Computed values

formula & symmetry & method & remark & mixing energy relative to InP and InN in the F$\bar{4}$3m structure [meV atom⁻¹] \\
\hline
In$_4$N$_3$P & P$\bar{4}$3m & PBE+D3(BJ) & doubtful: it includes the strain energy of another functional's geometry & 119.4 \\